{"compound": "Li2SnF6 (lithium hexafluorostannate)", "space_group": "P-31m", "method": "optB86b-vdW", "formation energy per atom [eV/atom]": -2.89}